| Formula | Space group | Method | Result |
|---|---|---|---|
| NbWSi | Pnma, no. 62 | r²SCAN | bare conduction-electron plasma energy E_p 4.08 eV; minimum unscreened ħω_p over polarizations 3.54 eV; lowest volume plasmon energy E_p 21.73 eV; total solar absorptance of an opaque surface 40 %; visible light transmittance of a 10 nm film 20 %; bandwidth of hyperbolic dispersion 0.00 eV |
| Nb₄NiBi₂ | I4/mcm, no. 140 | r²SCAN | bare conduction-electron plasma energy E_p 2.73 eV; minimum unscreened ħω_p over polarizations 2.11 eV; lowest volume plasmon energy E_p 18.70 eV; total solar absorptance of an opaque surface 44 %; visible light transmittance of a 10 nm film 19 %; bandwidth of hyperbolic dispersion 0.00 eV |
| Ti6PdGaN2 | Fm-3m | r²SCAN | bare conduction-electron plasma energy E_p 2.32 eV; lowest volume plasmon energy E_p 14.51 eV; total solar absorptance of an opaque surface 46 %; visible light transmittance of a 10 nm film 17 %; mean imaginary part of the interband dielectric function from 800 to 2500 nm 29 |
| Zr₆InGa | P4/mmm, no. 123 | r²SCAN | bare conduction-electron plasma energy E_p 3.48 eV; minimum unscreened ħω_p over polarizations 3.37 eV; lowest volume plasmon energy E_p 16.04 eV; −ε_1/ε_2 at 633 nm 0.07; total solar absorptance of an opaque surface 38 %; visible light transmittance of a 10 nm film 21 % |
| Ti₆CoSe₂ | P6̄2m, no. 189 | r²SCAN | bare conduction-electron plasma energy E_p 2.91 eV; minimum unscreened ħω_p over polarizations 1.55 eV; lowest volume plasmon energy E_p 10.94 eV; −ε_1/ε_2 at 633 nm 0.16; total solar absorptance of an opaque surface 41 %; visible light transmittance of a 10 nm film 22 % |
| Cu5Au6Ga | P2/m | r²SCAN | bare conduction-electron plasma energy E_p 7.54 eV; −ε_1/ε_2 at 633 nm 1.7; total solar absorptance of an opaque surface 22 %; visible light transmittance of a 10 nm film 42 %; bandwidth of hyperbolic dispersion 0.00 eV; mean imaginary part of the interband dielectric function from 800 to 2500 nm 29 |
| Ca4Ag3Au | Pmm2 | r²SCAN | bare conduction-electron plasma energy E_p 4.65 eV; minimum unscreened ħω_p over polarizations 4.13 eV; −ε_1/ε_2 at 633 nm 0.87; total solar absorptance of an opaque surface 31 %; visible light transmittance of a 10 nm film 41 %; mean imaginary part of the interband dielectric function from 800 to 2500 nm 27 |
| Hf₆RuRh₅ | Cmmm, no. 65 | r²SCAN | bare conduction-electron plasma energy E_p 5.60 eV; minimum unscreened ħω_p over polarizations 4.96 eV; lowest volume plasmon energy E_p 12.34 eV; −ε_1/ε_2 at 633 nm 0.34; total solar absorptance of an opaque surface 41 %; visible light transmittance of a 10 nm film 47 % |